compound & space group & method & absorption of a small sphere in water (400 to 700 nm) [μm²/μm³] & absorption of a small sphere in water (700 to 1350 nm) [μm²/μm³] \\
\hline
Sc2WRu5Si2 & P4/mbm, #127 & r2SCAN & 7.1 & 2.4 \\
Pd3Ag4Au4 & Immm, #71 & r2SCAN & 24 & 5.3 \\
Ba4Pt2Br & R-3m, #166 & r²SCAN+rVV10 & 20 & 13 \\
La3IrNSe & P21/m & r²SCAN+rVV10 & 8.0 & 5.5 \\
MgAu4Zn3 & P4/mmm & r2SCAN & 11 & 2.2 \\
La2AuGaAl6 & P4mm & r2SCAN & 12 & 4.1 \\
BaAu9Zn3 & C2/m, #12 & r2SCAN & 25 & 3.4 \\
beta1-NiZn & P4/mmm & r2SCAN & 28 & 5.7 \\
La2Pt2Sn & P4/mbm, #127 & r2SCAN & 16 & 7.2 \\
NbMoCr4 & F-43m, #216 & r2SCAN & 8.0 & 2.8 \\
Pd7Sb3 & C2/m & r2SCAN & 21 & 5.5 \\
YNiRhGe2 & P4/nmm & r2SCAN & 18 & 6.0 \\
La4Pt5Au2 & P2/m, #10 & r2SCAN & 15 & 7.9 \\
Y2ScCu3Ga4 & P-4m2, #115 & r2SCAN & 21 & 5.1 \\
Sc2TaIr9 & P4/mmm & r2SCAN & 10 & 4.3 \\
Mg5In2Ga & I4/mmm & r2SCAN & 6.0 & 1.9 \\
Ti4MnCo5 & P4/mmm, #123 & r2SCAN & 7.8 & 4.6 \\
NbAu3Zn2 & P4/mmm, #123 & r2SCAN & 18 & 3.6 \\
LaZrAl4 & F-43m, #216 & r2SCAN & 10 & 3.2 \\
Y3Mg3RhPtCu & P-6, #174 & r2SCAN & 20 & 5.3 \\
Pt3Te8 & R-3, #148 & r²SCAN+rVV10 & 14 & 5.4 \\
LaRh4Bi12 & Im-3, #204 & r²SCAN+rVV10 & 12 & 3.3 \\
La2ScPt4Al3 & P-4m2, #115 & r2SCAN & 22 & 7.0 \\
TiVAl & P63/mmc & r2SCAN & 12 & 3.0 \\